Simulation summary

When a GdSi contact to Si (110), with Zn segregation is calculated with DFT (r2SCAN), the interfacial energy γ is 0.85 J/m2.

When the Fd-3m Lu2Ti2O7 (110)/Fm-3m AgCl (110) heterointerface is calculated with r²SCAN+rVV10 with HSE06 band edges, the valence band offset (Lu2Ti2O7 relative to AgCl) is -1.60 eV and the conduction band offset (Lu2Ti2O7 relative to AgCl) is 0.31 eV.

When Fm-3m HfN (100)/Cmcm CrB (010) is calculated with r²SCAN+rVV10, the work of separation (WoS) is 3.19 J/m2, the smallest cross-interface atomic separation is 2.13 Å and the work function difference (HfN minus CrB) is -2.06 eV.

When the junction between Al0.625Ga0.375P and Al0.375Ga0.625P grown on GaP(001) is calculated with HSE06 + SOC, the conduction band offset (Al0.375Ga0.625P relative to Al0.625Ga0.375P) is 0.156 eV, the valence band offset (Al0.625Ga0.375P relative to Al0.375Ga0.625P) is -0.147 eV, the calculated bandgap of Al0.625Ga0.375P is 2.206 eV and the calculated bandgap of Al0.375Ga0.625P is 2.215 eV.

When N substituting for Si at the interface between GaP and the Si(001) substrate (1.69×10¹⁴ cm⁻²) is calculated with DFT (r2SCAN) (remark: another sort of site lies lower), the relative energy E_rel on a lattice site in the 1st atomic plane of Si (main interface site taken as zero) is 1.19 eV.

We ran DFT (r2SCAN) on a Re contact to α-Ga2O3 (0001) and found that its interfacial energy γ is 2.20 J/m2.

When Fm-3m CrN (100)/F-43m SiGe (110) is calculated with r²SCAN+rVV10, the work of separation (WoS) is 1.29 J/m2, the smallest cross-interface atomic separation is 2.49 Å and the dipole-induced potential shift at the interface is -1.09 eV.

We ran DFT (r2SCAN) on In substituting for Si at the TiSi(111)/Si(001) interface (1.12×10¹⁴ cm⁻²) (remark: a nearly equal site gives another shift; an idealized interface; this method failed its lab check) and found that its ΔφBn, doped minus clean interface is 0.15 eV.

When Pmmn Cu3Al (100)/Pnma GdGaO3 (110) is calculated with r²SCAN+rVV10 (remark: this method failed a lab check: work of separation), the work of separation (WoS) is 1.66 J/m2.

We ran r²SCAN+rVV10 on I-42d CuAlS2 (103)/Pnma Sr2Ge (100) and found that its work of separation (WoS) is 1.47 J/m2, its smallest cross-interface atomic separation is 2.27 Å and its dipole-induced potential shift at the interface is 3.00 eV.

We ran DFT (r2SCAN) on Pt on AlGaN2(0001) and found that its interfacial energy γ is 0.25 J/m2.

We ran r²SCAN with HSE06 band edges on a ReSi contact to Si (001), with Ge segregation (remark: this method failed its lab check) and found that its φBn is 0.65 eV and its φBp is 0.47 eV.

We ran r²SCAN+rVV10 on Pm-3m VRh3 (110)/Fm-3m NbC (100) and found that its work of separation (WoS) is 3.30 J/m2, its smallest cross-interface atomic separation is 2.03 Å and its work function difference (VRh3 minus NbC) is 0.61 eV.

When P6/mmm ScB2 (10-11)/P42/mnm FeGa3 (101) is calculated with r²SCAN+rVV10, the smallest cross-interface atomic separation is 2.06 Å and the dipole-induced potential shift at the interface is -0.24 eV.

When monolayer WSi2N4 stacked on monolayer GaTe is calculated with r²SCAN+rVV10 with HSE06 band edges (remark: this method failed a lab check: barrier for holes), the valence band offset (GaTe relative to WSi2N4) is 0.085 eV.

We ran r²SCAN+rVV10 on Pm-3m VIr3 (111)/Fdd2 PtF4 (010) and found that its smallest cross-interface atomic separation is 1.74 Å and its dipole-induced potential shift at the interface is -3.43 eV.